First-principles data

AuGa2 (space group Fm-3m), neutral Au vacancy, Au-rich by r²SCAN → unrelaxed formation energy 2.04 eV
BaSi (space group Cmcm), neutral Si vacancy, Si-rich by r²SCAN → unrelaxed formation energy 1.89 eV
Gd2S3-type Sc2O3 (space group Pnma), neutral O vacancy, site 4c at 0.36 0.25 0.56, O-rich by r²SCAN → unrelaxed formation energy 6.63 eV, change of net moment 0.0 μB
Sn2AlBa2 (space group C2/m, no. 12), neutral Ba monovacancy, site 4i at 0.09 0 0.41, Ba-rich by r²SCAN → unrelaxed formation energy 2.74 eV
ordered ZnSe0.5S0.5 (space group R3m, no. 160), neutral Zn monovacancy, site 3a at 0 0 0, Zn-rich by r²SCAN → unrelaxed formation energy 4.02 eV
Zr2Sc2N3 (space group C2/m, no. 12), neutral Sc monovacancy, Sc-rich by r²SCAN → unrelaxed formation energy 5.44 eV, change of net moment 0.0 μB
A15 Nb3Sb, neutral Nb monovacancy, Nb-rich by r²SCAN → unrelaxed formation energy 2.59 eV, change of net moment 0.0 μB
CoP (space group Pnma, no. 62), neutral P monovacancy, P-rich by r²SCAN → unrelaxed formation energy 1.97 eV, change of net moment -3.8 μB
ZrNi4In (space group F-43m), neutral Zr vacancy, Zr-rich by r²SCAN → unrelaxed formation energy 3.47 eV
ordered In0.75Al0.25As (space group P-43m, no. 215), neutral In monovacancy, In-rich by r²SCAN+rVV10 → unrelaxed formation energy 4.30 eV
CuNbTe2 (space group P21/m), neutral Nb vacancy, Nb-rich by r²SCAN → unrelaxed formation energy 2.04 eV, change of net moment 0.0 μB
PbLiP3O9 (space group P-1, no. 2), neutral Li monovacancy, Li-rich by r²SCAN → unrelaxed formation energy 6.56 eV, change of net moment 1 μB
Sn2Ti3O10 (space group Cmm2, no. 35), neutral Sn monovacancy, site 2b at 0 0.5 0.49, Sn-rich by r²SCAN → unrelaxed formation energy 12.77 eV, change of net moment 2 μB
ZnRh2O4 (space group Fd-3m), neutral Rh vacancy, Rh-rich by r²SCAN → unrelaxed formation energy 3.59 eV, change of net moment 1 μB
Al4B6O15 (space group R3), neutral O vacancy, site 9b at 0.07 0.68 0.26, O-rich by r²SCAN → unrelaxed formation energy 7.25 eV, change of net moment 0.0 μB
PtP2O7 (space group P21/c, no. 14), neutral Pt monovacancy, site 2a at 0 0 0, Pt-rich by r²SCAN → unrelaxed formation energy 9.15 eV, change of net moment 2 μB